First-principles data

Within DFT (r2SCAN), cubic Ge₃N₄ in I4̄3d, no. 220 (at 300 K) is found to have a frequency ω at which the normalized cumulative κL reaches 50% of 95 1/cm and a frequency ω at which the normalized cumulative κL reaches 90% of 255 1/cm.

Within DFT (r2SCAN), monoclinic B₂O₅Th in C2/c, no. 15 (at 300 K) is found to have a frequency ω at which the normalized cumulative κL reaches 90% of 166 1/cm.

Within r2SCAN+U, pauflerite (O₅SV) (at 600 K) is found to have a frequency ω at which the normalized cumulative κL reaches 50% of 88 1/cm and a frequency ω at which the normalized cumulative κL reaches 90% of 927 1/cm.

cubic Cu₇O₁₂Y in Im3̄, no. 204 (at 300 K) was studied in DFT (r2SCAN), where its frequency ω at which the normalized cumulative κL reaches 50% equals 66 1/cm and its frequency ω at which the normalized cumulative κL reaches 90% equals 208 1/cm.